r²SCAN on HSE06 geometries run on 4H-SiC (P63mc), Cl on C's site next to Sc on Si's site, 4H polytype, charge +1, spin 1/2, on the quasi-cubic site of C and the quasi-cubic site of Si, about Cs symmetry, nucleus: C with 4 Si at 1.87 to 1.89 Å, 4.37 Å from the atom with the most spin, mean of 2 alike (remark: in a test radical the isotropic part was over 25% off the all-electron value) finished: ¹³C Fermi contact term a = 36.3 MHz, anisotropic ¹³C HFC A_aniso (A∥ = A_iso + 2A_aniso) = 1.22 MHz
DD-PBE0 on HSE06 geometries run on C (Fd-3m), Al_C–N_C, charge +1, spin 1/2, about Cs symmetry, nucleus: C with 3 C at 1.49 to 1.51 Å and 1 Al at 1.79 Å, with the most spin, mean of 2 alike (remark: probably depends on the cell's size) finished: ¹³C Fermi contact term a = 17.4 MHz, anisotropic ¹³C HFC A_aniso (A∥ = A_iso + 2A_aniso) = 19.3 MHz, ∫(ρ↑ − ρ↓) dV over the atom's Voronoi cell = 0.151 electrons